DFT results

With PBE0-D3(BJ)//ωB97X-D3(BJ), we obtain for the gas-phase dissociative ionization e⁻ + SnMe2Et → SnMe2 + C2H5⁺ + 2 e⁻ (remark: not checked against measurements) a thermochemical threshold energy at 0 K of 9.65 eV.
With PBE0-D3(BJ)//ωB97X-D3(BJ), we obtain for the formation of the Si(O)H⁺/H⁻ ion pair (cation rearranged) in electron collisions with free Si(O)H2 molecules (remark: not checked against measurements) a thermochemical threshold energy at 0 K of 9.13 eV.
Calculations on the gas-phase dissociative electron attachment e⁻ + AlMe(OMe)2 → Al(OMe)2⁻ + CH3 with CCSD(T)//ωB97X-D3(BJ) (remark: not checked against measurements) yield a thermochemical threshold energy at 0 K of 2.08 eV.
Calculations on dissociative electron capture by gaseous (CH2SiH3)2 to give CH2SiH3⁻ and CH2SiH3 (parent molecule: 1,4-disilabutane) with ωB97M-V//ωB97X-D3(BJ) (remark: not checked against measurements) yield a thermochemical threshold energy at 0 K of 2.52 eV.
Calculations on the gas-phase dissociative ionization e⁻ + CoCl2(NH3) → CoCl(NH3)⁺ + Cl + 2 e⁻ with r2SCAN-D4//ωB97X-D3(BJ) (remark: not checked against measurements) yield a thermochemical threshold energy at 0 K of 11.15 eV.
With PBE0-D3(BJ)//ωB97X-D3(BJ), we obtain for dissociative ionization of gaseous TeOF4 into TeF4 + O⁺ + 2 e⁻ by electron impact (remark: not checked against measurements) a thermochemical threshold energy at 0 K of 15.48 eV.
Calculations on the gas-phase dissociative ionization e⁻ + GaCl(AsH3) → Ga(AsH3) + Cl⁺ + 2 e⁻ with ωB97M-V//ωB97X-D3(BJ) (remark: not checked against measurements) yield a thermochemical threshold energy at 0 K of 17.75 eV.
Calculations on dissociative ionization of gaseous CoOF2 into CoOF + F⁺ + 2 e⁻ by electron impact with ωB97M-V//ωB97X-D3(BJ) (remark: not checked against measurements) yield a thermochemical threshold energy at 0 K of 19.97 eV.
Calculations on electron-impact ionization of SnH2(OH2)(g) with fragmentation (ion: SnH2⁺ as weakly associated fragments, neutral: H2O, outgoing electrons: 2) with B2GP-PLYP-D3(BJ)//ωB97X-D3(BJ) (remark: not checked against measurements) yield a thermochemical threshold energy at 0 K of 8.08 eV.
With r2SCAN-D4//ωB97X-D3(BJ), we obtain for the Al(NCO)⁺ + H + 2e⁻ channel in electron ionization of gaseous AlH(NCO) (remark: not checked against measurements) a thermochemical threshold energy at 0 K of 10.66 eV.
Calculations on the gas-phase ion-pair formation e⁻ + AsHF → AsF⁺ + H⁻ + e⁻ with r2SCAN-D4//ωB97X-D3(BJ) (remark: not checked against measurements) yield a thermochemical threshold energy at 0 K of 11.57 eV.
Calculations on the gas-phase dissociative ionization e⁻ + ZnH(tBu) → ZnH + tBu⁺ + 2 e⁻ with r2SCAN-D4//ωB97X-D3(BJ) (remark: not checked against measurements) yield a thermochemical threshold energy at 0 K of 9.03 eV.
With CCSD(T)//ωB97X-D3(BJ), we obtain for the electron-induced heterolytic cleavage CHFI2 → CHFI⁺ + I⁻ in the gas phase (remark: not checked against measurements) a thermochemical threshold energy at 0 K of 7.18 eV.
Calculations on the electron-induced heterolytic cleavage InHF2 → InHF⁺ + F⁻ in the gas phase with B2GP-PLYP-D3(BJ)//ωB97X-D3(BJ) (remark: not checked against measurements) yield a thermochemical threshold energy at 0 K of 9.07 eV.
With ωB97M-V//ωB97X-D3(BJ), we obtain for the gas-phase dissociative ionization e⁻ + Co(SiH3)(CO)4 → Co(SiH3)(CO)3 + CO⁺ + 2 e⁻ (remark: not checked against measurements) a thermochemical threshold energy at 0 K of 15.60 eV.
Calculations on the gas-phase dissociative electron attachment e⁻ + POBr2 → PBr2⁻ + O with ωB97M-V//ωB97X-D3(BJ) (remark: not checked against measurements) yield a thermochemical threshold energy at 0 K of 2.97 eV.